- calcium cadmium magnesium silicide (CaCdMgSi2) [I-4m2, no. 119]: r²SCAN calculated E_gap 0.0 eV
- In2TlAl2Sb5 [Imm2]: r2SCAN+D3(BJ) calculated E_gap 0.3 eV